Computed values

calcium yttrium chromium oxide CaY$_{2}$CrO$_{6}$ in R$\bar{3}$, at 8 GPa by PET-OMat-S (machine-learned potential) -> volume 12 Å³/atom